elementary step MoOCl4* → MoOCl3* + Cl* on Cl-covered Mo(110) with 5.3 preadsorbed Cl atoms per nm², in-plane cell area 1.12 nm² by harmonic transition-state theory on RPBE//rev-vdW-DF2 (remark: the layer rearranges into a higher form than its reference, and a lower one may exist) => log10 of the reaction probability per collision from the gas (300 °C, if the layer doesn't block it) 0.0
reaction Ru(acac)3* → Ru(CH3C(O)CHC(CH2)O)(acac)2* + H* on Ru(0001) precovered with 5.0 H per nm², 1.59 nm² cell, acac: acetylacetonate by harmonic transition-state theory on optB88-vdW//rev-vdW-DF2 (remark: the same calculation in rev-vdW-DF2 missed its lab check on clean surfaces' barriers; the search may have missed a lower arrangement of the layer; any barrier to entering the layer is left out; may be too fast, as any rise to the separated fragments isn't counted) => log10 of the reaction probability per collision from the gas (300 °C, if the layer doesn't block it) 0.0